Within PBEsol, CoNiAl2 [P4/mmm] is found to have a mean atomic volume of 11.5 A^3/atom.
Within r2SCAN, Br substituting for Te in Bi4TeSe [P-3m1] (16.7% Br) (remark: doubtful) is found to have a D(E) averaged from about 0.4 eV below to about 0.4 eV above EF of 0.398 states/eV per atom.